Computed values

Task: estimate the r²SCAN+rVV10 result for C2/c Al2Ge2O7(11-1) on F-43m AlP(110).
Answer: separation work 1.13 J m⁻², minimum distance across the interface d_min 1.80 angstrom and interface dipole potential 0.20 eV

Q: What does r²SCAN+rVV10 give for fcc Ag (100) deposited on tetragonal ZrO2 (001) (remark: this method failed a lab check: work of separation)?
A: The separation work is 0.64 J m⁻².

Task: estimate the r²SCAN+rVV10 result for cubic LuS (100) deposited on orthorhombic Co2Si (001).
Answer: separation work 2.96 J m⁻², minimum distance across the interface d_min 2.27 angstrom and work function difference (LuS minus Co2Si) -2.36 eV

Task: estimate the r²SCAN+rVV10 result for tetragonal HfO2 (001) deposited on tetragonal AgTaF6 (001).
Answer: separation work 0.80 J m⁻², minimum distance across the interface d_min 2.21 angstrom and interface dipole potential 0.93 eV